In₂Zn₂O₅(11-20) surface (R3m), top layer In2Zn2O5, then In2Zn2O5, from the bulk band edges | DFT-r2SCAN | electron affinity (EA): 4.74 eV
zinc aluminate spinel(1 1 0) surface (Fd-3m), top layer a half layer of Al, then O, from the bulk band edges | DFT-r2SCAN | electron affinity (EA): 1.85 eV
Ti₃ZrSr₄O₁₂(1 0 0) surface (P4/mmm), top layer Sr₄O₄, then ZrTi₃O₈, from the bulk band edges | DFT-r2SCAN | electron affinity (EA): 1.79 eV
orthorhombic tantalum(V) nitride(1 1 0) surface, top layer 2 N, then N, from the bulk band edges | DFT-r2SCAN | electron affinity (EA): 4.23 eV
chalcopyrite silver gallium sulfide(1 0 1) surface (I-42d), top layer Ag, then S, from the bulk band edges | DFT-r2SCAN | electron affinity (EA): 4.19 eV
Ag2AlBSe4 (I-4), (101) surface, ending in Se over B, from the bulk band edges | DFT-r2SCAN | electron affinity (EA): 4.10 eV
cubic rubidium hexafluorotitanate(1 1 1) surface, top layer Rb, then 3 F, from the bulk band edges | DFT-HSE06 | electron affinity (EA): 2.31 eV
WYN₃(1 1 0) surface (C2/c), top layer a half layer of N, then Y, from the bulk band edges | DFT-r2SCAN | electron affinity (EA): 3.30 eV
SnCaBa₂S₄(1 0 -1) surface (P2/m), top layer BaCaS₂, then S, from the bulk band edges | r2SCAN+rVV10 | electron affinity (EA): 1.92 eV
LiBa2Fe2N3 (C2/c), (110) surface, ending in N over Fe, from the bulk band edges | DFT-r2SCAN | electron affinity (EA): 1.38 eV
MnGe2F6 (P21/c), (010) surface, ending in Ge over F, F and F, from the bulk band edges | DFT-HSE06 | electron affinity (EA): 1.73 eV
AuNaS₄O₁₄(0 0 1) surface (P2₁/c), top layer O, then O, S, O, O and O, from the bulk band edges | DFT-HSE06 | electron affinity (EA): 6.57 eV
Na3HoCl6 (P21/c), (10-1) surface, ending in Cl over Cl and Cl, from the bulk band edges | DFT-HSE06 (remark: 4f levels left out) | electron affinity (EA): 1.99 eV
ZnBe2Te3 (Cc), (010) surface, ending in ZnBeTe over Te, from the bulk band edges | DFT-r2SCAN | electron affinity (EA): 3.00 eV
MgBa₂As₂(1 0 0) surface (Cmc2₁), top layer MgBa2As2, then MgBa2As2, from the bulk band edges | DFT-HSE06 | electron affinity (EA): 2.27 eV
CoRuF6 (R-3), (0001) surface, ending in half a plane of Co over 3 F, from the bulk band edges | r2SCAN+U | electron affinity (EA): 7.02 eV
AlInCu₂S₄(1 0 2) surface (I-42m), top layer S, then Cu₂InAlS₂, from the bulk band edges | DFT-r2SCAN | electron affinity (EA): 4.45 eV
YAgZrS4 (Imma), (001) surface, ending in Zr2S4 over Ag, from the bulk band edges | DFT-r2SCAN | electron affinity (EA): 4.98 eV
Cu₂YO₄(1 1 -1) surface (C2/c), top layer O, then YO, from the bulk band edges | DFT-r2SCAN | electron affinity (EA): 4.51 eV
ZrCa₄N₄(2 -2 1) surface (P-1), top layer ZrCa4N4, then ZrCa4N4, from the bulk band edges | DFT-r2SCAN | electron affinity (EA): 1.12 eV
SnO (tin monoxide) (Cmce), (1 1 0) slab, top layer O, then Sn, pattern: 2 of 2 that end so, from the bulk band edges | DFT-HSE06 | electron affinity (EA): 3.23 eV; vs experiment: SnO (P4/nmm): electron affinity = 3.8 eV (printed film about 4 nm thick, UPS)
SnHg₂Se₄(0 0 1) surface (I-4), top layer a half layer of Hg, then 2 Se, from the bulk band edges | r2SCAN+rVV10 | electron affinity (EA): 5.10 eV
Al₄CdSb₄S(01-120) surface (R3m), top layer CdS, then Al₄Sb₄, from the bulk band edges | r2SCAN+rVV10 | electron affinity (EA): 4.17 eV
AlLaBa₂Se₅(0 1 0) surface (Cmc2₁), top layer LaSe, then Se, from the bulk band edges | DFT-HSE06 | electron affinity (EA): 3.08 eV